Computed values

1. MgScNi [P4/mmm], (110) surface, 9.0 Å film: r2SCAN D(E) averaged from about 0.2 eV below to about 0.2 eV above E_F 0.675 states/eV per atom
2. (101)-oriented Ti4MoN4 surface [I4/m, No. 87], film thickness 10.7 Å: HISS D(E) averaged from about 0.2 eV below to about 0.2 eV above E_F 0.320 states/eV per atom
3. (001)-oriented W2Mo8Cr surface [C2/m, No. 12], film thickness 13.4 Å: PBEsol D(E) averaged from about 0.2 eV below to about 0.2 eV above E_F 0.818 states/eV per atom
4. SrAu3 [R-3m, No. 166]: r2SCAN D(E) averaged from about 0.2 eV below to about 0.2 eV above E_F 0.288 states/eV per atom, avg. Fermi velocity v_F 8.418 10⁵ m/s
5. (100)-oriented CaMgZn2Al surface [I-4m2, No. 119], film thickness 6.3 Å: PBEsol D(E) averaged from about 0.2 eV below to about 0.2 eV above E_F 0.618 states/eV per atom
6. (100)-oriented V3W3Mo2 surface [Immm, No. 71], film thickness 4.6 Å: HSE06 D(E) averaged from about 0.2 eV below to about 0.2 eV above E_F 0.761 states/eV per atom
7. Au8Sb, (110) film, about 13 Å thick, with Pd for the outermost Au: r2SCAN D(E) averaged from about 0.2 eV below to about 0.2 eV above E_F 0.346 states/eV per atom
8. ZrNi2Sn [P63/mmc], (10-10) surface, 3.7 Å film: r2SCAN D(E) averaged from about 0.2 eV below to about 0.2 eV above E_F 0.702 states/eV per atom
9. (11-20)-oriented CoPdNi4 surface [P3m1, No. 156], film thickness 7.6 Å: r2SCAN D(E) averaged from about 0.2 eV below to about 0.2 eV above E_F 1.005 states/eV per atom, spin polarisation of the electronic states near the Fermi level -70.34 %, highest spin magnetic moment among all atomic sites 2.051 Bohr magnetons
10. beta-Cr2N [P-31m], (10-10) surface, 4.1 Å film: r2SCAN D(E) averaged from about 0.2 eV below to about 0.2 eV above E_F 1.172 states/eV per atom
11. (100)-oriented Sc2SbBi surface [Pbcm, No. 57], film thickness 8.3 Å: rev-vdW-DF2 D(E) averaged from about 0.2 eV below to about 0.2 eV above E_F 0.242 states/eV per atom
12. (110)-oriented D03 Fe3Ge surface, film thickness 6.0 Å: PBEsol D(E) averaged from about 0.2 eV below to about 0.2 eV above E_F 1.011 states/eV per atom, spin polarisation of the electronic states near the Fermi level -36.48 %, highest spin magnetic moment among all atomic sites 2.537 Bohr magnetons